Simulation summary

CaGa2Pt2Sc [P-3m1], (11-20) surface, 6.6-Å-thick slab
functional: HSE12s
remark: doubtful: it includes the strain energy of another functional's geometry
surface energy: 1.4 J/m²

Mo8Ta [I4/mmm], (110) surface, 13.3-Å-thick slab
functional: PET-MAD-S 1.6 (machine-learned potential)
surface energy: 3.0 J/m²

ordered In2S1.5Se1.5 [C2], (100) surface, 4.9-Å-thick slab
functional: TM
remark: doubtful: it includes the strain energy of another functional's geometry
surface energy: 0.4 J/m²

ZrBi [P213], (001) surface, 8.6 Å film
functional: r2SCAN+rVV10+SOC
remark: doubtful: it includes the strain energy of another functional's geometry
surface energy: 1.1 J/m²